Computed values

According to PBEsol on HSE06 geometries, Be on Al's site next to C on N's site in wurtzite AlN (P63mc) (charge -1, spin 1/2, about C3v symmetry, nucleus: Al with 4 N at 1.88 to 1.90 Å, 4.32 Å from the atom with the most spin, mean of 6 alike) (remark: the isotropic part lacks core polarization) has an isotropic ²⁷Al hyperfine coupling a of 1.43 MHz and an axial ²⁷Al hyperfine coupling b (A∥ = a + 2b) of 0.39 MHz. At the r2SCAN on HSE06 geometries level, a complex of a Ca-on-Al substitution and a Cu interstitial in sapphire (alumina) (charge +2, spin 1, about C1 symmetry, nucleus: Al with 6 O at 1.80 to 1.99 Å and 1 Cu at 2.27 Å, 2.27 Å from the atom with the most spin) (remark: the isotropic part lacks core polarization) shows an isotropic ²⁷Al hyperfine coupling a of -4.83 MHz and an axial ²⁷Al hyperfine coupling b (A∥ = a + 2b) of 0.67 MHz.